DFT results

Cr5O12 (Ia-3d) / r2SCAN+U / B$_{0}$ 65 GPa
Ba$_{2}$CaI$_{2}$O$_{2}$ (#139) / HSEsol / ΔE$_{f}$ -2.5 eV per atom